Simulation summary

Mo$_{2}$Ga$_{2}$C (P6$_{3}$/mmc, No. 194), tin-on-gallium substitution, 1 in 16
functional: BEEF-vdW
remark: doubtful: it includes the strain energy of another functional's geometry
energy of substitution: 0.33 eV

L12 Ni$_{3}$Fe, palladium-on-iron substitution, 1 in 8
functional: MACE-MPA-0 (machine-learned potential)
energy of substitution: 0.62 eV